Calculated properties

Q: What does HSE06 give for palladium substituting for silicon in quartz (SiO2) (space group P3221) (net spin 2 μB at charge 0 and 1 μB at charge -1, in a metastable form at charge 0) (remark: a lower state was found; such energies were too low in their lab check)?
A: The vertical emission energy if radiative (electron capture at charge 0) is 4.04 eV, the vertical photoionization energy (electron release from charge -1) is 6.05 eV, the vertical emission energy if radiative (hole capture at charge -1) is 1.77 eV and the vertical photoionization energy (hole release from charge 0) is 3.79 eV.

Q: What does DD-r2SCAN give for a vacancy of C in C (space group Fd-3m) (net spin 1 μB at charge +1 and 0 μB at charge 0) (remark: the spin is unsure; may be a broken-symmetry spin state; such values missed their lab check)?
A: The vertical emission energy if radiative (electron capture at charge +1) is 4.80 eV, the vertical photoionization energy (electron release from charge 0) is 5.02 eV, the vertical emission energy if radiative (hole capture at charge 0) is 0.57 eV and the vertical photoionization energy (hole release from charge +1) is 0.79 eV.

Q: What does DD-r2SCAN give for tungsten substituting for gallium in GaN (net spin 1 μB at charge +2 and 2 μB at charge +1) (remark: such values missed their lab check)?
A: The vertical emission energy if radiative (electron capture at charge +2) is 1.01 eV, the vertical photoionization energy (electron release from charge +1) is 2.32 eV, the vertical emission energy if radiative (hole capture at charge +1) is 1.37 eV and the vertical photoionization energy (hole release from charge +2) is 2.68 eV.

Task: estimate the HISS result for Se on O's site in monoclinic HfO2 (space group P21/c) (on the O site with 3 Hf neighbours at a mean 2.08 Å, net spin 0 μB at charge 0 and 1 μB at charge -1) (remark: the host also self-traps holes; such values missed their lab check).
Answer: vertical emission energy if radiative (hole capture at charge -1) 5.26 eV